Calculated properties

Nb₁₂MoAl₃ (Pmmm) | DFT-r2SCAN | Im ε_inter at ħω = 3 eV 17 | Im ε_inter at ħω = 5 eV 12
BaIrAl2 (R3m), 193Ir Mössbauer spectrum | DFT-r2SCAN | Ir Mössbauer shift δ (w.r.t. Ir metal) 1.03 mm/s
Ba₂IrCu (Amm2) | DFT-r2SCAN | Im ε_inter at ħω = 0.5 eV 70 | Im ε_inter at ħω = 0.75 eV 32 | Im ε_inter at ħω = 1 eV 19 | Im ε_inter at ħω = 1.25 eV 15 | Im ε_inter at ħω = 1.5 eV 13 | Im ε_inter at ħω = 2 eV 12
Li₂PoS₃ (P2₁/c) | DFT-r2SCAN | energy above the ground-state hull 0.0 meV/atom | cohesive energy 3.16 eV atom⁻¹ | density ρ 4.26 g/cm^3 | energy of formation including the spin-orbit interaction -0.735 eV atom⁻¹
cubic perovskite SrFeO3 (Pm-3m) | r2SCAN+U | mean Sr Bader volume 15.0 Å^3 | mean Fe Bader volume 6.7 Å^3 | mean O Bader volume 11.8 Å^3
Sr₂ZnInN (P2₁/m) | r2SCAN+rVV10 | N(E_F) 0.33 per eV per atom
Mg₄RhIrIn₂ (P6̄m2) | DFT-r2SCAN | width of the hyperbolic frequency range 0.00 eV | mean imaginary part of the interband dielectric function from 800 to 2500 nm 26
K₄PbPu₃O₁₂ (Im3̄m) | DFT-r2SCAN | elastic modulus c11 215 GPa | elastic modulus c12 41.7 GPa | elastic modulus c44 28.9 GPa
La2BiO2 (I4/mmm) | DFT-r2SCAN | bulk elastic modulus 64 GPa
GeOSe (C2) | r2SCAN+rVV10 | mean Bader charge on germanium atoms 1.78 e | mean Bader charge on oxygen atoms -1.25 e | mean Bader charge on selenium atoms -0.53 e
Ti5Fe4Ru (P4/mmm) | DFT-r2SCAN | shortest Ti–Fe distance 2.56 Å | shortest Ti–Ru distance 2.61 Å
Ta₄CoSi (I422) | DFT-r2SCAN | V/N 15.7 Å3/atom
K₂YAcTe₄ (P2/m) | r2SCAN+rVV10 shifted to the HSE06 gap | refractive index n for 589 nm light polarised normal to (001) 2.51 | n_b(589 nm) 2.73 | RI at 589 nm (along a) 2.75
Mg₃Au₃Zn₂ (Immm) | DFT-r2SCAN | N(E_F) 0.28 per eV per atom
SrPd₃P₂ (C2/m) | DFT-r2SCAN | width of the hyperbolic frequency range 0.00 eV | mean imaginary part of the interband dielectric function from 800 to 2500 nm 38
Ba₃CaIrO₆ (R3̄c) | DFT-r2SCAN | effective mass of conduction electrons within the a–b plane 4.7 m₀ | effective mass of electrons along the crystallographic c axis 7.5 m₀
ordered AgInTe₀.₅Se₁.₅ (C2) | r2SCAN+rVV10 | principal EFG component V_zz at the Ag site 2.39 ×10²¹ V/m² | (V_xx − V_yy)/V_zz at the Ag site 0.48 | principal EFG component V_zz at the In site 0.65 ×10²¹ V/m² | (V_xx − V_yy)/V_zz at the In site 0.32 | magnitude of C_Q(In) 12.2 MHz | highest-frequency In NQR line 2.02 MHz
ScHfPd₄Si₂ (Amm2) | DFT-r2SCAN | bare intraband plasma frequency ħω_p 3.58 eV | minimum unscreened ħω_p over polarizations 2.22 eV | energy of the lowest plasmon mode 17.44 eV | solar absorptance at zero transmittance 47 % | luminous transmittance T_lum for a 10 nm thin film 24 % | width of the hyperbolic frequency range 0.00 eV
Eu₂SnS₄ (Pbam) | r2SCAN+rVV10 | Eu 5d projected DOS at the Fermi level (states/eV per Eu atom) 0.066 | Eu 4f projected DOS at the Fermi level (states/eV per Eu atom) 2.04 | Sn 5s projected DOS at the Fermi level (states/eV per Sn atom) 0.10 | Sn 5p projected DOS at the Fermi level (states/eV per Sn atom) 0.008 | S 3p projected DOS at the Fermi level (states/eV per S atom) 0.045
NaHoCr₂O₈ (I4̄m2) | DFT-r2SCAN (remark: 4f levels left out) | energy above the ground-state hull 0.0 meV/atom | density ρ 4.47 g/cm^3
Y₂Ru₄IrB₄ (Fmmm) | DFT-r2SCAN | theoretical energy gap 0.00 eV
BaNiCuAl₅ (Imm2) | DFT-r2SCAN | G 59.5 GPa | E-modulus 141 GPa | Poisson's coefficient ν 0.19 | density ρ 4.43 g/cm^3 | bulk modulus −V(∂P/∂V) 74.4 GPa | universal anisotropy index A^U 0.17
Sr₂YCoO₆ (I4/mmm) | r2SCAN+U | m_e* (DOS) 29 m₀ | CB effective density of states at 300 K 4e+21 cm^-3 | gap to the next-higher conduction band in the same spin channel 0.00 eV | m_h 1.7 m₀ | hole DOS effective mass 2.7 m₀ | effective DOS N_v (T = 300 K) 1.1e+20 cm^-3
AcHBr₂ (P6₃/mmc) | r2SCAN+rVV10 | valence-band hole effective mass within the ab plane 4.0 m₀ | effective mass of holes in the c direction 3.6 m₀